Calculated properties

Compound  Symmetry  Case  Functional  Density of states within about 0.4 eV of the Fermi level [states/eV per atom]
MgCu4Bi  F-43m  Sn(Bi) defect, with 12.5% tin  r²SCAN  0.282
MgPt4PdSb  P4/mmm  neutral Sb(Pt) defect, 28-atom simulation cell  r²SCAN  0.320